Computed values

r²SCAN gives WTaCN (space group Pm) (+1.5% biaxial strain in the (001) plane) a longest distance from W to its first shell of neighbours of 2.292 Å and a strain normal to the (001) plane of -0.665 %.

r²SCAN predicts that Au2In3Sn (space group R-3m) (R-3m order with 50% unlike pairs) has a volume of 24.0 Å³/atom.

SevenNet-l3i5 (machine-learned potential) gives rhombohedral ordered Sc0.5In0.5N (space group R-3m, #166) a lowest optical phonon at the zone centre (negative if imaginary) of 96.92 cm⁻¹.

PBE+D3 predicts that trigonal Pb3Si (space group P3m1, #156) (remark: without LO-TO splitting) has a top optical phonon of 246 cm-1.

MEAM (force field) gives tetragonal FePt3 (space group P4/mmm, #123) ((001)-plane biaxial strain: +0.75%) an energy relative to the unstrained cell of 1.104 meV/atom and a mean in-plane stress, positive in tension of 1.612 GPa.

r²SCAN gives chalcopyrite CdGeP2 (space group I-42d) a melting point of 1056 K. As measured, it has a melting point of 776 °C (or peritectic or liquidus temperature).

r²SCAN gives In4B4As3Sb5 (space group Pmm2) (-1.5% uniaxial strain along [100]) a density of states within about 0.4 eV of the Fermi level of 0.157 states/eV per atom, an energy relative to the unstrained cell of 1.286 meV/atom and a uniaxial stress, positive in tension of -1.032 GPa.

PBEsol gives a sheet of BiScS3 an ionization energy of 6.60 eV.

PBE gives RuCo4Si10 (space group R-3m) (-1.5% uniaxial strain along [0001]) a mean transverse strain of 0.531 %.

PW91 predicts that CuAu-ordered GaSb0.5As0.5 (space group P-4m2, #115) ((100)-plane biaxial strain: +0.75%) has a lowest optical phonon at the zone centre (negative if imaginary) of 65.21 cm⁻¹.

PBE+D3(BJ) gives In3TeSeS (space group Cm) a bulk modulus of 23 GPa.

HSE06 predicts that a sheet of BN has an ionization energy of 6.61 eV.